Formula; Space group; Theory; Energy of formation [eV per atom]; measured
stishovite (SiO₂); P4₂/mnm; LDA; -3.06; formation enthalpy -874.4 kJ/mol (stishovite, 298 K)